Relaxed structures from a DFT study of these cases:
- an O vacancy with added N near the interface of amorphous HfO2 on amorphous SiO2 (model 2)
- an O vacancy near the interface of amorphous HfO2 on amorphous SiO2 (model 2)

They can include metastable forms and reference structures, such as a clean host or a free molecule. Learned potentials proposed many of the starting structures, and made any amorphous part.

A periodic cell (Hf40NO149Si35, charge +3), relaxed in r2SCAN:
225
Lattice="11 0 0 0 11 0 0 0 24.807" pbc="T T T"
Hf 7.76 1.737 0.186
O 2.411 9.891 0.343
O 7.334 8.217 0.44
O 4.965 9.485 0.463
Hf 1.465 0.794 0.628
O 8.924 3.187 0.841
O 0.847 7.504 0.766
Hf 8.882 9.469 0.822
Hf 6.699 4.511 1.07
O 5.431 6.174 1.216
O 4.566 3.844 1.413
Hf 10.598 4.205 1.371
Hf 4.617 1.871 1.48
Hf 3.438 5.551 1.596
O 8.257 0.205 1.73
O 0.402 2.247 1.659
O 6.62 2.368 1.753
Hf 5.451 8.096 1.787
O 3.44 7.785 1.921
Hf 1.637 8.732 2.032
O 1.598 4.538 2.118
O 0.664 10.671 2.159
O 9.756 8.624 2.345
O 2.838 1.208 2.467
O 7.466 4.99 2.774
O 5.26 0.501 2.908
O 10.316 5.575 2.865
O 6.568 9.252 3.027
Hf 7.187 0.247 3.388
Hf 0.641 1.344 3.502
O 3.232 5.752 3.632
O 1.155 7.42 3.686
Hf 10.038 7.392 3.827
Hf 1.248 5.237 3.946
O 5.445 7.07 3.967
O 2.39 9.669 3.979
Hf 3.687 0.247 4.174
O 10.973 3.155 4.356
Hf 7.22 5.496 4.596
O 7.551 1.784 4.672
O 8.213 7.295 4.693
O 10.175 0.707 4.796
O 2.019 1.277 4.951
Hf 6.415 8.571 5.016
O 7.877 10.082 4.99
O 4.451 1.919 5.062
O 5.517 4.401 5.081
O 10.664 8.889 5.254
O 4.895 9.985 5.289
Hf 4.236 5.966 5.359
O 10.875 5.979 5.379
O 2.427 4.5 5.525
Hf 9.445 2.539 5.629
O 8.153 4.054 5.56
Hf 1.673 8.817 5.603
Hf 6.17 2.627 5.932
Hf 2.878 2.722 6.15
O 6.283 6.664 6.226
O 2.918 7.344 6.169
Hf 9.458 10.32 6.203
O 2.685 10.188 6.834
O 6.006 0.902 7.056
O 8.82 1.082 7.109
O 6.33 8.978 7.08
O 4.435 3.065 7.304
O 10.229 3.609 7.347
Hf 10.926 5.674 7.258
Hf 4.794 10.22 7.492
O 1.721 2.007 7.637
O 0.127 10.21 7.557
O 4.298 5.632 7.653
O 8.922 8.818 7.689
O 7.074 3.318 7.819
O 9.05 6.133 7.789
O 0.824 7.443 7.806
Hf 7.357 7.396 7.811
O 1.648 4.842 8.118
Hf 2.813 6.73 8.313
Hf 1.705 0.075 8.527
Hf 7.239 1.296 8.694
Hf 5.333 4.171 8.714
O 3.876 8.497 8.75
Hf 0.611 3.178 8.87
O 6.862 5.608 8.93
Hf 10.557 8.708 8.892
O 3.614 0.362 9.001
Hf 8.58 4.417 8.981
O 6.019 10.652 9.168
O 10.519 4.874 9.506
O 8.9 2.469 9.587
O 6.82 8.046 9.635
O 0.432 1.343 9.69
O 5.65 2.333 9.69
O 1.499 9.457 9.912
O 2.652 6.704 10.33
O 7.977 0.233 10.381
O 10.057 9.995 10.389
O 5.056 4.995 10.517
O 10.55 7.444 10.512
Hf 3.348 8.575 10.73
Hf 4.491 1.025 10.753
Hf 6.685 9.691 10.815
Hf 9.802 1 10.883
N 1.359 4.177 10.853
O 8.487 5.385 10.903
Hf 6.655 6.419 10.955
O 2.543 4.142 11.122
O 4.716 10.029 11.248
Hf 10.473 5.538 11.445
O 4.839 7.416 11.54
O 2.77 1.417 11.637
O 9.965 3.311 11.882
O 7.689 8.016 11.911
Hf 0.15 9.032 11.883
O 5.975 1.148 12.12
O 0.38 0.316 12.228
Hf 4.037 5.573 12.201
O 2.137 9.01 12.588
O 8.622 1.32 12.741
Si 1.705 1.103 12.828
O 0.209 7.082 12.814
O 6.173 5.811 12.867
O 7.206 10.11 12.966
Si 7.101 0.741 13.143
Si 8.966 2.921 13.09
O 7.51 3.579 13.067
O 9.671 9.287 13.146
O 4.704 3.901 13.16
Si 8.17 8.771 13.265
O 2.623 6.16 13.447
O 1.248 2.448 13.602
Si 6.18 4.357 13.622
O 0.314 4.87 13.592
O 2.445 0.188 13.941
Si 1.115 6.285 13.929
Si 2.398 9.597 14.133
O 9.772 3.004 14.489
Si 0.338 3.455 14.457
O 7.826 7.973 14.592
O 6.889 1.142 14.661
O 3.755 8.99 14.719
O 1.147 9.251 15.113
O 6.364 4.465 15.2
O 0.991 6.731 15.466
O 5.966 9.937 15.772
Si 6.108 0.528 15.945
O 0.909 3.856 15.889
O 8.54 5.823 15.934
O 4.623 1.162 16.038
Si 8.497 7.463 15.993
Si 0.525 8.144 16.144
O 9.922 8.173 16.086
Si 4.664 9.003 16.059
Si 7.35 4.807 16.431
O 5.154 7.5 16.352
O 2.665 2.46 17.111
O 7.852 3.429 17.091
O 6.957 0.953 17.247
O 7.578 7.89 17.247
O 3.855 9.556 17.335
Si 4.126 1.898 17.408
Si 1.414 3.428 17.371
O 6.463 5.552 17.55
Si 6.17 7.124 17.567
O 0.953 8.322 17.684
O 5.312 2.938 17.799
Si 6.863 2.439 17.915
O 0.134 2.743 18.102
O 1.956 4.61 18.353
O 4.046 0.843 18.626
Si 3.635 10.299 18.765
O 5.542 7.54 18.95
Si 0.863 9.151 19.097
O 2.09 10.178 19.142
O 10.545 10.092 19.181
O 7.305 2.349 19.445
O 9.575 4.405 19.529
Si 10.601 3.131 19.589
Si 2.112 4.488 19.982
O 4.508 9.678 19.963
O 8.2 10.961 20.223
O 9.787 1.945 20.3
Si 5.225 8.293 20.322
O 3.557 3.909 20.427
O 0.887 8.206 20.411
Si 9.534 10.068 20.437
Si 8.226 1.544 20.48
O 0.921 3.484 20.468
O 7.876 6.309 20.52
O 9.102 8.541 20.564
O 1.918 5.905 20.686
Si 9.107 5.288 20.805
O 6.573 8.586 21.146
O 4.336 7.297 21.211
O 10.364 6.157 21.259
Si 0.797 6.87 21.324
Si 7.934 7.743 21.285
O 6.022 4.048 21.527
Si 4.428 3.919 21.788
O 10.226 10.533 21.829
O 7.657 1.946 21.957
O 8.604 4.348 22.028
Si 7.282 3.493 22.366
O 4.241 2.424 22.461
O 4.019 5.214 22.696
Si 4.402 6.814 22.749
O 1.061 7.098 22.902
O 8.295 7.583 22.866
O 3.922 10.703 23.123
O 5.888 6.855 23.386
Si 10.182 10.731 23.411
Si 4.28 1.234 23.531
O 3.603 8.02 23.539
O 0.317 0.782 23.867
O 8.718 0.2 24.032
O 6.933 3.377 23.95
Si 7.342 7.044 24.055
Si 3.734 9.48 24.227
O 10.315 9.373 24.306
Si 1.088 6.42 24.381
O 5.596 1.212 24.522
O 0.015 5.206 24.579
O 3.19 1.659 24.71
O 2.556 5.808 24.7
O 7.846 5.73 24.79

A periodic cell (Hf40NO149Si35, charge +2, net moment 1 μB), relaxed in r2SCAN:
225
Lattice="11 0 0 0 11 0 0 0 24.807" pbc="T T T"
O 3.133 1.672 0.018
Hf 7.705 1.748 0.307
O 4.967 9.405 0.435
O 7.262 8.084 0.459
O 2.425 9.882 0.459
Hf 1.419 0.724 0.669
O 0.769 7.601 0.707
O 8.712 3.324 1.034
Hf 6.693 4.548 1.023
O 5.361 6.179 1.129
Hf 8.683 9.265 1.254
O 4.614 3.826 1.419
Hf 10.545 4.158 1.443
Hf 4.537 1.843 1.618
Hf 3.414 5.519 1.582
O 8.264 0.187 1.716
O 0.285 2.183 1.657
Hf 5.417 8.054 1.804
O 3.391 7.737 1.942
O 6.548 2.149 2.052
O 1.583 4.459 2.132
Hf 1.56 8.669 2.123
O 0.665 10.635 2.236
O 9.951 8.499 2.483
O 2.752 1.244 2.584
O 7.431 5.236 2.658
O 5.098 0.223 2.843
O 6.833 9.196 2.863
O 10.285 5.449 2.973
Hf 7.061 0.348 3.321
Hf 0.677 1.334 3.535
O 3.288 5.652 3.621
O 1.183 7.241 3.637
O 5.438 7.153 3.932
Hf 1.289 5.141 3.976
Hf 10.125 7.263 3.985
O 2.308 9.595 4.133
Hf 3.64 0.142 4.253
O 0.042 3.142 4.411
Hf 7.243 5.487 4.54
O 7.591 1.732 4.703
O 10.229 0.702 4.822
O 8.259 7.278 4.756
O 7.893 10.111 4.934
O 2.014 1.23 5.044
O 4.498 1.865 4.991
O 5.546 4.393 4.972
Hf 6.503 8.563 4.991
O 4.985 9.962 5.248
Hf 4.288 5.953 5.338
O 10.691 8.827 5.283
O 8.165 4.029 5.419
O 10.964 5.906 5.473
O 2.494 4.488 5.568
Hf 9.476 2.537 5.671
Hf 6.215 2.655 5.921
Hf 1.644 8.888 5.878
Hf 2.947 2.687 6.131
Hf 9.462 10.302 6.137
O 6.345 6.599 6.17
O 3.035 7.404 6.189
O 2.814 10.274 6.876
O 6.035 0.88 7.013
O 6.342 8.872 7.039
O 8.912 1.022 7.133
O 4.547 3.072 7.218
O 10.053 3.722 7.297
Hf 0.039 5.533 7.352
O 0.306 10.096 7.451
Hf 4.899 10.233 7.459
O 4.404 5.624 7.609
O 8.916 8.857 7.64
O 1.844 2.102 7.711
O 7.175 3.234 7.748
O 0.951 7.474 7.719
Hf 7.428 7.302 7.793
O 1.833 4.941 8.132
O 9.32 6.312 8.065
Hf 2.962 6.784 8.2
Hf 1.719 0.124 8.584
Hf 7.323 1.218 8.663
Hf 5.289 4.068 8.813
O 3.929 8.449 8.844
Hf 10.554 8.593 8.789
Hf 8.75 4.255 8.937
O 6.998 5.468 8.886
O 6.141 10.535 9.044
O 3.641 0.361 9.074
Hf 1.583 3.303 9.325
O 10.81 4.559 9.63
O 6.841 7.972 9.587
O 0.569 1.496 9.742
O 5.895 2.296 9.69
O 8.845 2.392 9.657
O 3.481 3.196 9.821
O 1.584 9.48 9.94
O 10.182 10.027 10.214
O 2.432 6.664 10.317
O 8.012 0.145 10.408
O 5.113 5.207 10.505
O 10.633 7.444 10.477
Hf 4.39 1.367 10.738
Hf 9.872 0.993 10.829
O 8.647 5.437 10.85
Hf 3.432 8.79 10.794
Hf 6.656 9.682 10.761
Hf 6.797 6.369 10.907
N 2.086 5.548 11.073
O 4.713 10.226 11.198
Hf 10.617 5.514 11.407
O 4.765 7.532 11.572
O 2.675 1.545 11.766
Hf 0.186 9.037 11.797
O 10.06 3.368 11.901
O 7.664 8.067 11.868
O 5.896 1.297 12.124
O 0.358 0.322 12.239
Hf 4.046 5.686 12.237
O 2.14 9.056 12.581
O 8.62 1.388 12.669
O 6.259 5.895 12.842
O 0.28 7.112 12.816
Si 1.634 1.125 12.919
O 7.516 3.638 12.927
O 7.18 10.182 12.898
Si 7.076 0.823 13.05
Si 8.974 2.983 13.025
O 9.667 9.323 13.02
O 4.733 3.986 13.087
Si 8.158 8.849 13.2
Si 6.222 4.42 13.539
O 0.453 4.876 13.583
O 2.728 6.295 13.613
O 1.124 2.386 13.785
O 2.392 0.193 14.001
Si 1.172 6.33 13.956
Si 2.375 9.602 14.143
O 9.676 3.16 14.474
Si 0.268 3.514 14.515
O 6.899 1.175 14.593
O 7.833 8.085 14.556
O 3.761 9.013 14.665
O 6.397 4.463 15.119
O 1.152 9.222 15.135
O 0.913 6.718 15.499
O 5.955 9.963 15.723
Si 6.101 0.558 15.857
O 8.518 5.894 15.872
O 4.611 1.186 15.961
O 0.759 3.902 15.983
Si 8.463 7.533 15.957
Si 4.656 9.029 16.006
O 9.887 8.239 16.102
Si 0.488 8.143 16.169
O 5.128 7.521 16.296
Si 7.358 4.84 16.356
O 2.654 2.526 17.01
O 7.859 3.464 17.018
O 6.951 0.978 17.16
O 7.526 7.919 17.217
Si 4.103 1.927 17.323
O 3.82 9.58 17.268
Si 1.367 3.405 17.402
O 6.442 5.56 17.468
Si 6.127 7.125 17.517
O 5.304 2.948 17.726
O 0.903 8.322 17.713
Si 6.863 2.463 17.821
O 0.154 2.634 18.169
O 1.906 4.556 18.42
O 3.963 0.875 18.54
Si 3.618 10.316 18.703
O 5.451 7.479 18.899
Si 0.841 9.137 19.136
O 2.103 10.123 19.164
O 7.331 2.356 19.333
O 10.56 10.121 19.261
O 9.573 4.338 19.526
Si 10.576 3.048 19.636
O 4.568 9.724 19.855
Si 2.055 4.434 20.048
Si 5.177 8.295 20.249
O 8.147 10.927 20.165
Si 8.143 1.511 20.424
O 9.726 1.895 20.36
O 0.841 8.164 20.429
O 9.044 8.486 20.438
O 0.878 3.416 20.538
O 3.504 3.876 20.504
O 7.832 6.231 20.485
Si 9.468 10.028 20.451
O 1.848 5.857 20.733
Si 9.058 5.21 20.796
O 6.542 8.534 21.049
O 4.217 7.39 21.166
Si 7.898 7.691 21.203
O 10.29 6.113 21.257
Si 0.72 6.832 21.34
O 5.954 4.11 21.607
O 7.418 1.909 21.811
Si 4.368 3.96 21.867
O 10.046 10.391 21.916
O 8.556 4.244 21.999
Si 7.211 3.425 22.361
O 4.197 2.491 22.605
O 3.934 5.298 22.699
Si 4.3 6.901 22.705
O 8.238 7.586 22.791
O 0.949 7.064 22.918
O 3.878 10.75 23.207
O 5.791 6.995 23.3
O 3.469 8.064 23.516
Si 10.015 10.818 23.462
Si 4.234 1.273 23.648
O 0.419 0.518 23.85
O 8.839 0.871 23.822
O 6.9 3.282 23.956
Si 7.254 7.065 23.959
Si 3.689 9.483 24.271
Si 0.991 6.431 24.415
O 9.732 9.574 24.479
O 7.699 5.674 24.58
O 5.538 1.223 24.663
O 10.903 5.236 24.68
O 2.447 5.798 24.735

A periodic cell (Hf40NO149Si35, charge +1), relaxed in r2SCAN:
225
Lattice="11 0 0 0 11 0 0 0 24.807" pbc="T T T"
O 3.123 1.667 0.016
Hf 7.719 1.772 0.291
O 4.958 9.392 0.434
O 2.426 9.891 0.444
O 7.244 8.042 0.479
Hf 1.4 0.728 0.661
O 0.737 7.678 0.701
O 8.714 3.336 1.04
Hf 6.652 4.513 1.091
O 5.329 6.163 1.147
Hf 8.627 9.276 1.265
O 4.55 3.835 1.442
Hf 10.527 4.207 1.475
Hf 4.52 1.856 1.622
O 0.288 2.217 1.632
Hf 3.373 5.542 1.62
O 8.24 0.225 1.692
Hf 5.408 8.039 1.818
O 3.375 7.747 1.95
O 6.532 2.25 2.006
Hf 1.56 8.7 2.144
O 1.551 4.496 2.152
O 0.654 10.662 2.228
O 9.882 8.528 2.505
O 2.743 1.253 2.596
O 7.39 5.271 2.688
O 6.833 9.235 2.832
O 5.109 0.311 2.905
O 10.244 5.493 3.004
Hf 7.075 0.388 3.326
Hf 0.676 1.395 3.521
O 1.157 7.251 3.579
O 3.265 5.645 3.669
O 5.413 7.218 3.893
Hf 1.259 5.17 4.014
Hf 10.12 7.318 4.026
O 2.289 9.65 4.153
Hf 3.608 0.203 4.309
O 0.024 3.209 4.374
Hf 7.208 5.537 4.574
O 7.572 1.801 4.674
O 10.208 0.775 4.768
O 8.266 7.311 4.875
O 7.895 10.165 4.901
O 5.527 4.442 5.019
Hf 6.468 8.626 4.982
O 1.976 1.342 5.061
O 4.452 1.919 5.052
O 4.966 9.997 5.248
O 10.734 8.901 5.265
O 8.159 4.093 5.434
Hf 4.266 6.034 5.388
O 10.99 5.997 5.501
Hf 9.467 2.601 5.659
O 2.407 4.551 5.675
Hf 6.183 2.66 5.922
Hf 1.669 8.98 5.955
O 6.247 6.701 6.116
Hf 9.478 10.37 6.11
Hf 2.9 2.749 6.227
O 3.07 7.508 6.2
O 2.822 10.444 6.837
O 6.052 0.91 7.023
O 6.38 8.95 7.021
O 8.93 1.09 7.094
O 4.543 3.133 7.254
O 10.08 3.809 7.259
Hf 0.127 5.582 7.383
O 8.959 8.946 7.539
O 0.344 10.131 7.471
Hf 4.877 10.254 7.486
O 4.405 5.694 7.622
O 7.173 3.244 7.736
Hf 7.521 7.373 7.696
O 1.835 2.254 7.845
O 1.031 7.555 7.751
O 9.471 6.476 8.086
O 1.855 5.047 8.314
Hf 3.012 6.868 8.316
Hf 1.705 0.199 8.661
Hf 7.3 1.239 8.696
Hf 5.434 4.167 8.717
O 7.078 5.545 8.655
O 3.951 8.667 8.748
Hf 10.517 8.581 8.759
Hf 8.769 4.282 8.897
O 3.617 0.554 9.053
O 6.075 10.593 9.098
Hf 1.509 3.387 9.523
O 7.178 8.064 9.484
O 8.832 2.423 9.63
O 5.856 2.358 9.69
O 10.78 4.559 9.651
O 0.534 1.551 9.781
O 3.497 3.536 10.01
O 1.694 9.587 10.021
O 10.244 10.045 10.182
O 8.031 0.147 10.373
O 5.317 5.298 10.415
O 3.053 6.771 10.378
O 10.73 7.459 10.464
O 8.578 5.343 10.722
Hf 4.42 1.359 10.783
Hf 3.507 8.748 10.79
Hf 6.584 9.604 10.76
Hf 9.818 1.026 10.852
Hf 6.863 6.507 10.919
O 4.622 10.363 11.221
O 5.344 7.981 11.254
Hf 3.621 4.99 11.46
Hf 10.473 5.502 11.465
N 1.487 4.859 11.632
O 2.674 1.714 11.759
O 7.978 8.103 11.794
Hf 0.213 9.056 11.751
O 9.933 3.322 11.97
O 0.376 0.417 12.224
O 5.888 1.331 12.18
O 2.146 8.957 12.619
O 8.564 1.319 12.679
O 4.754 4.088 12.826
O 6.58 5.964 12.813
Si 1.631 1.226 12.903
O 2.172 5.491 12.931
O 0.107 7.104 12.855
O 7.157 10.127 12.87
O 9.765 9.495 13.042
Si 7.043 0.762 13.071
Si 8.892 2.896 13.114
O 7.451 3.566 13.116
Si 8.289 8.902 13.15
Si 6.179 4.55 13.446
O 1.147 2.487 13.818
O 2.404 0.213 13.92
O 10.925 4.919 13.911
Si 0.953 6.178 13.866
Si 2.355 9.624 14.127
O 7.958 8.139 14.511
O 6.888 1.072 14.628
O 9.618 2.854 14.568
Si 0.128 3.435 14.622
O 3.716 8.993 14.698
O 6.082 4.551 15.06
O 1.133 9.296 15.16
O 1.376 6.773 15.299
O 8.362 5.76 15.674
Si 8.516 7.379 15.826
O 5.932 9.897 15.76
Si 6.075 0.488 15.884
O 4.583 1.124 15.989
O 10.058 7.789 15.957
Si 4.631 8.973 16.025
O 0.671 3.823 16.08
Si 0.633 8.051 16.082
Si 7.165 4.787 16.229
O 5.152 7.483 16.312
O 7.697 3.392 16.833
O 2.622 2.463 17.047
O 7.641 7.816 17.121
O 6.899 0.905 17.205
O 3.798 9.499 17.301
Si 4.07 1.859 17.352
Si 1.333 3.326 17.464
O 6.433 5.524 17.466
Si 6.21 7.108 17.492
O 0.928 8.247 17.658
Si 6.825 2.421 17.79
O 5.256 2.885 17.779
O 0.153 2.537 18.262
O 1.867 4.497 18.464
O 3.929 0.804 18.566
Si 3.591 10.245 18.727
O 5.614 7.538 18.89
Si 0.815 9.061 19.088
O 10.525 10.04 19.214
O 2.067 10.056 19.161
O 7.419 2.378 19.264
O 9.584 4.308 19.547
Si 10.568 3.008 19.706
O 4.53 9.663 19.892
Si 2.034 4.399 20.091
O 8.144 10.913 20.125
Si 5.217 8.263 20.261
Si 8.127 1.497 20.405
O 9.712 1.873 20.444
O 0.803 8.094 20.383
Si 9.456 10.001 20.434
O 3.488 3.848 20.524
O 7.825 6.212 20.509
O 9.027 8.462 20.473
O 0.865 3.388 20.61
Si 9.043 5.179 20.809
O 1.836 5.825 20.771
O 4.272 7.294 21.133
O 6.543 8.53 21.12
O 10.276 6.07 21.292
Si 7.893 7.663 21.251
Si 0.698 6.804 21.356
O 5.932 4.121 21.602
O 7.332 1.889 21.754
Si 4.354 3.947 21.886
O 10.04 10.388 21.891
O 8.534 4.196 21.993
Si 7.174 3.4 22.348
O 4.202 2.477 22.615
O 3.904 5.276 22.724
Si 4.304 6.873 22.701
O 8.238 7.523 22.831
O 0.927 7.09 22.922
O 3.881 10.745 23.198
O 5.787 6.95 23.315
Si 9.985 10.829 23.441
O 3.482 8.073 23.465
Si 4.234 1.259 23.661
O 0.402 0.493 23.842
O 8.839 0.927 23.762
O 6.873 3.261 23.939
Si 7.242 7.008 23.996
Si 3.688 9.477 24.263
Si 0.963 6.485 24.438
O 9.643 9.605 24.46
O 7.67 5.618 24.619
O 5.529 1.206 24.678
O 10.871 5.296 24.712
O 2.417 5.851 24.762

A periodic cell (Hf40NO149Si35, charge +3), relaxed in r2SCAN:
225
Lattice="11 0 0 0 11 0 0 0 24.807" pbc="T T T"
Hf 7.882 1.852 0.127
O 8.006 5.863 0.097
O 2.455 9.999 0.289
O 7.312 8.329 0.436
O 5 9.708 0.599
Hf 1.622 0.929 0.743
O 9.139 3.219 0.735
O 0.911 7.539 0.697
Hf 8.885 9.587 0.781
Hf 6.809 4.617 1.116
Hf 10.74 4.295 1.282
O 5.556 6.269 1.264
O 4.688 3.905 1.407
Hf 4.838 1.93 1.473
Hf 3.564 5.625 1.522
O 6.807 2.511 1.704
O 8.325 0.301 1.765
O 3.51 7.855 1.801
Hf 5.522 8.213 1.831
O 0.505 2.341 1.863
Hf 1.722 8.803 1.922
O 1.717 4.638 2.039
O 0.759 10.743 2.217
O 3.131 1.109 2.32
O 9.738 8.703 2.289
O 7.591 4.977 2.85
O 10.405 5.587 2.805
O 5.506 0.797 3.143
O 6.582 9.407 3.093
Hf 7.396 0.353 3.545
O 3.33 5.919 3.523
O 1.173 7.515 3.541
Hf 0.356 1.289 3.597
Hf 10.037 7.439 3.732
Hf 1.386 5.417 3.845
O 2.528 9.582 3.866
O 5.437 7.172 3.955
Hf 3.704 0.234 4.062
O 8.23 7.344 4.619
O 9.74 0.721 4.669
Hf 7.404 5.464 4.688
O 1.89 1.052 4.804
O 7.486 2.078 4.868
O 0.074 2.983 4.874
O 4.139 1.94 5.056
O 5.664 4.378 5.083
Hf 6.35 8.596 5.062
O 10.656 9.004 5.143
O 7.729 10.132 5.171
O 2.584 4.491 5.263
Hf 4.307 5.904 5.288
O 0.019 6.175 5.254
O 4.787 9.96 5.318
Hf 1.671 8.757 5.428
O 8.818 4.54 5.709
Hf 9.304 2.538 5.854
Hf 5.807 2.505 5.987
Hf 2.514 2.692 6.039
O 2.866 7.248 6.055
O 6.345 6.597 6.195
Hf 9.386 10.239 6.286
O 2.49 10.029 6.843
O 5.831 0.77 7.045
Hf 10.593 5.485 6.989
O 6.084 8.831 7.149
O 8.761 0.981 7.214
O 4.125 3.029 7.274
Hf 4.594 10.124 7.483
O 1.522 1.835 7.565
O 10.021 3.504 7.644
O 1.413 4.724 7.622
O 4.228 5.568 7.568
O 8.71 8.76 7.639
O 6.917 3.212 7.702
O 0.623 7.258 7.715
O 10.93 10.029 7.657
Hf 7.212 7.3 7.888
O 9.073 6.259 8.085
Hf 2.611 6.595 8.066
Hf 1.476 10.947 8.551
Hf 7.086 1.195 8.695
Hf 5.181 4.081 8.694
O 3.648 8.252 8.745
Hf 10.36 8.389 8.848
Hf 0.771 3.221 8.918
O 3.407 0.218 8.965
O 6.795 5.452 8.961
Hf 8.573 4.293 9.165
O 5.796 10.598 9.213
O 5.462 2.224 9.61
O 0.269 1.343 9.653
O 10.552 4.663 9.718
O 6.587 7.929 9.69
O 8.546 2.376 9.758
O 1.399 9.273 9.952
O 2.268 6.399 10.146
O 2.083 4.037 10.231
O 7.893 0.017 10.265
O 10.003 9.856 10.322
O 4.943 4.814 10.544
O 10.435 7.336 10.595
Hf 4.358 0.869 10.65
Hf 3.228 8.386 10.723
Hf 9.708 0.817 10.814
Hf 6.544 9.61 10.845
N 1.944 5.18 11.021
O 8.423 5.363 10.973
Hf 6.523 6.261 10.992
O 4.527 9.837 11.223
O 2.678 1.356 11.566
Hf 10.49 5.454 11.558
O 4.546 7.123 11.553
Hf 0.108 8.931 11.838
O 9.94 3.33 11.936
O 7.463 7.923 11.945
O 5.932 0.928 11.962
O 0.301 0.229 12.184
Hf 3.909 5.282 12.309
O 2.106 8.902 12.569
O 8.568 1.244 12.662
Si 1.629 1.031 12.767
O 6.08 5.661 12.897
O 0.276 7.017 12.864
O 7.15 10.038 12.97
Si 7.041 0.672 13.064
Si 8.938 2.834 13.085
O 7.467 3.461 13.079
O 9.578 9.143 13.063
O 4.694 3.688 13.273
Si 8.074 8.673 13.251
O 1.202 2.373 13.567
O 0.289 4.81 13.646
Si 6.163 4.23 13.683
O 2.657 6.018 13.655
O 2.403 0.118 13.86
Si 1.121 6.212 14.02
Si 2.377 9.531 14.091
O 9.742 2.881 14.494
Si 0.303 3.36 14.456
O 6.794 1.14 14.558
O 7.769 7.91 14.607
O 3.739 8.973 14.716
O 1.125 9.2 15.071
O 6.408 4.395 15.244
O 0.927 6.691 15.543
O 5.955 9.944 15.744
Si 6.095 0.538 15.897
O 0.907 3.752 15.878
O 4.618 1.176 16.032
O 8.554 5.817 15.973
Si 8.479 7.456 16.005
Si 4.66 9.003 16.048
Si 0.489 8.146 16.143
O 9.886 8.203 16.072
O 5.149 7.506 16.37
Si 7.373 4.798 16.474
O 6.993 0.975 17.166
O 2.68 2.429 17.163
O 7.905 3.447 17.165
O 7.571 7.894 17.263
O 3.875 9.568 17.333
Si 4.162 1.904 17.418
Si 1.427 3.403 17.374
O 6.457 5.555 17.561
Si 6.164 7.127 17.584
O 0.919 8.405 17.67
O 5.355 2.942 17.792
Si 6.899 2.421 17.919
O 0.148 2.758 18.138
O 1.986 4.618 18.308
O 4.143 0.848 18.635
Si 3.677 10.32 18.759
O 5.557 7.537 18.98
Si 0.888 9.242 19.076
O 2.12 10.262 19.098
O 10.583 10.193 19.231
O 7.311 2.286 19.457
O 9.635 4.486 19.543
Si 10.643 3.199 19.618
Si 2.174 4.538 19.938
O 4.524 9.687 19.967
Si 5.275 8.326 20.34
O 8.285 0.017 20.402
O 9.814 2.042 20.356
O 3.623 3.968 20.389
O 0.961 8.288 20.377
Si 8.265 1.609 20.55
O 0.981 3.556 20.469
O 7.984 6.427 20.525
O 1.998 5.983 20.587
Si 9.656 10.169 20.551
O 9.23 8.646 20.712
Si 9.197 5.39 20.815
O 6.638 8.649 21.135
O 10.472 6.227 21.274
Si 0.905 6.946 21.272
O 4.399 7.362 21.271
Si 8.012 7.84 21.328
O 6.096 4.154 21.504
Si 4.499 3.991 21.749
O 10.429 10.661 21.894
O 7.708 2.073 22.017
O 8.673 4.471 22.046
O 4.344 2.492 22.416
Si 7.343 3.635 22.383
O 4.069 5.264 22.669
Si 4.487 6.856 22.796
O 1.233 7.19 22.836
O 8.34 7.669 22.917
O 4.057 10.793 23.136
O 5.988 6.78 23.41
Si 4.384 1.337 23.523
Si 10.329 10.846 23.48
O 3.81 8.123 23.619
O 8.81 0.27 24.026
O 0.403 0.924 24.012
O 7.018 3.547 23.973
Si 7.408 7.103 24.107
Si 1.214 6.489 24.302
Si 3.848 9.606 24.268
O 10.417 9.482 24.367
O 5.735 1.321 24.482
O 0.172 5.245 24.459
O 2.694 5.908 24.628
O 3.314 1.776 24.701
